Crystal, Symmetry, System, Theory, Distance between Sr and its nearest neighbor P in the 0 charge state [Å], off-centre displacement of the Sr atom at charge 0 [Å], Distance between Sr and its nearest neighbor P in the -1 charge state [Å], off-centre displacement of the Sr atom at charge -1 [Å]
InAl3P4, P-43m, "Sr on Al's site, an ordered alloy", DFT-r2SCAN, 2.78, 0.51, 2.81, 0.09